Calculated properties

Within DFT-PBEsol, B substituting for Zn (site 1 of 2) in monoclinic zinc diphosphide (1 of 8 replaced) (remark: doubtful: the k-mesh, or the interpolation on it, may be too coarse) is found to have a M_tot per cell of 0.304 μB and a maximum spin magnetic moment on a single atom of 0.038 μB.
The (010) surface of Ti3Ir (Immm) (8.8 Å film) was studied in HSE03 (remark: doubtful: it includes the strain energy of another functional's geometry), where its specific surface energy equals 2.2 J m⁻².
Within DFT (r2SCAN), trigonal GaRh₃Sc₂(10-10) (No. 164) (film thickness 7.6 Å) is found to have a density of states within about 0.2 eV of the Fermi energy of 0.529 states/eV per atom.
Within HISS, monoclinic ZnCdMg₂O₄(010) (No. 8) (film thickness 8.3 Å) is found to have an E_vac − E_VBM of 7.0 eV.
Within DFT-PBEsol, β-germanium(IV) nitride(0001) (No. 176) (film thickness 7.7 Å) is found to have an E_vac − E_VBM of 6.0 eV.
Within HSE12, the (010) surface of MgCu2SiSSe3 (Cm) (7.9 Å film) is found to have a computed E_g^dir of 3.099 eV.
A neutral Cu-on-Ni antisite in tetragonal InCu₂Ni (No. 123) (32-atom simulation cell, with respect to the elemental phases) was studied in MACE-MPA-0 (machine-learned potential), where its E_f equals 0.2 eV.
orthorhombic MgAs₂ (No. 33) was studied in vdW-DF-cx, where its directional harmonic mean hole mass ⟨1/m_h*⟩⁻¹ equals 0.807 m0.
monoclinic ZnAgNiLa₂(001) (No. 11) (film thickness 13.8 Å) was studied in DFT-PBEsol, where its specific surface energy equals 0.8 J m⁻².
A neutral N-on-As antisite in monoclinic B₃NPAs (No. 8) (24-atom simulation cell) was studied in hybrid DFT (HSE06), where its density of states within about 0.4 eV of the Fermi energy equals 0.021 states/eV per atom.
Within PET-OMAD-S (machine-learned potential), a neutral Ca-on-Zn antisite (7-fold site) in trigonal Zn₆Ca₂Si₃ (No. 157) (33-atom simulation cell, with respect to the elemental phases) is found to have an E_f of 0.9 eV.
NpNi2Ge2 (I4/mmm) was studied in hybrid DFT (HSE06) (remark: not the ground state), where its net spin moment equals 0.7 μB per atom.
A (11-20)-oriented film of InSc₂S (thickness ≈ 9 Å, indices referred to the ordered cell, O substituted for the outermost S) was studied in DFT-PBEsol, where its density of states within about 0.2 eV of the Fermi energy equals 0.706 states/eV per atom.
Within hybrid DFT (HSE06), hexagonal Y₂RbCsSe₄(11-20) (No. 187) (film thickness 8.4 Å) is found to have an E_vac − E_CBM of 1.8 eV.
Within PET-OMat-S (machine-learned potential), monoclinic Ga₃InAl₂Rb₄ (No. 8) is found to have an incompressibility of 17 GPa.
Hf substituting for Sn in rocksalt tin monoselenide (No. 225) (3.7% Hf doping) was studied in hybrid DFT (HSE06) (remark: doubtful), where its M_tot per cell equals 0.000 μB.
Within hybrid DFT (HSE06), Ag substituting for Ir (next to 6 Ir and 6 Ta) in tetragonal Ir₅Ta₄ (No. 139) (1 of 15 replaced) is found to have a density of states within about 0.4 eV of the Fermi energy of 0.512 states/eV per atom.
Within DFT (LDA), tetragonal MgCs₂Cl₄ (No. 139) is found to have a Hill-averaged shear modulus G_H of 10.30 GPa, a Hill-averaged Young's modulus of 27.50 GPa, a C11 of 51.28 GPa, a C12 of 16.15 GPa, a C13 of 15.42 GPa and a C33 of 53.62 GPa.
A neutral Si-on-Zn antisite in ZnSiN2 (R3m) (28-atom cell, from the pure elements) was studied in MACE-MPA-0+D3(BJ) (machine-learned potential), where its E_f equals -1.2 eV.
Within HISS, hexagonal BiInO₂(10-10) (No. 194) (film thickness 8.7 Å) (remark: doubtful: the k-mesh, or the interpolation on it, may be too coarse) is found to have a workfunction of 4.3 eV.
triclinic Sn₅GeSi₆N₁₆ (No. 1) was studied in DFT-PBEsol, where its ε(0) equals 12.
Within DFT (r2SCAN), monoclinic In₂AlSn₃Ba₆ (No. 8) is found to have a V/N of 46 Å3/atom.
Within hybrid DFT (HSE06), Cu substituting for Zn (site 1 of 2) in rhombohedral Zn₂HgS₃ (No. 160) (1 of 8 replaced) is found to have a computed energy separation between the highest filled and lowest empty states of 0.000 eV.
orthorhombic Al₃In₂P₂As₃(100) (No. 44) (film thickness 4.1 Å) was studied in TASK, where its E_vac − E_VBM equals 5.5 eV.